When cubic O<sub>3</sub>SnSr (Pm-3m) is calculated with DFT (r2SCAN), the nearest neighbours (Sn–O) is 2.03 Å and the nearest neighbours (Sr–O) is 2.87 Å.